Calculated properties

r2SCAN+D3(BJ) gives AuC₂N₃ in #63 ((001) in-plane biaxial strain of +2.4%) a calculated lowest direct band-gap energy E_dir of 2.786 eV.
PBEsol predicts that Cs₃AsS₃ in #160 has a calculated lowest direct band-gap energy E_dir of 2.394 eV.
DD-RSH-CAM predicts that NaBO₂ (sodium metaborate) in #36 (+1.5% strain applied along the [010] axis) has a calculated lowest direct band-gap energy E_dir of 9.447 eV.
AK13 gives NaAlPH in #186 (under 7.5 GPa pressure) a calculated lowest direct band-gap energy E_dir of 4.123 eV.
PBEsol predicts that Cu₂ZnSnS₃Se in #1 (+1% strain applied along the [010] axis) (remark: doubtful: the gap is so narrow that the bands may be crossed or inverted) has a calculated lowest direct band-gap energy E_dir of 0.052 eV.
PBE0+SOC gives Ca₂ThS₄ in #65 (-1.5% strain applied along the [001] axis) a calculated lowest direct band-gap energy E_dir of 4.148 eV.
HSE06 gives CaLaAgSeTe₂ in #63 a calculated lowest direct band-gap energy E_dir of 1.752 eV.
HSE06+D3(BJ) gives P₂Se in #11 ((001) in-plane biaxial strain of -0.75%) a calculated lowest direct band-gap energy E_dir of 0.874 eV, a strain energy of 1.243 meV per atom and an average in-plane stress (tensile positive) of -1.260 GPa.
sX-LDA predicts that SnHfSi₂O₈ in #65 has a calculated lowest direct band-gap energy E_dir of 4.550 eV.
HSE03 predicts that ordered SnS₀.₄Se₀.₄Te₀.₂ in #160 ((101̄0) in-plane biaxial strain of +2.4%) (remark: doubtful: the gap is so narrow that the bands may be crossed or inverted) has a calculated lowest direct band-gap energy E_dir of 0.228 eV.
TASK gives AlBN₂ in #160 (under 5 GPa pressure) a calculated lowest direct band-gap energy E_dir of 5.071 eV.
r2SCAN+rVV10 gives Cu₂AlBSe₄ in #82 (-3% strain applied along the [001] axis) a calculated lowest direct band-gap energy E_dir of 1.763 eV.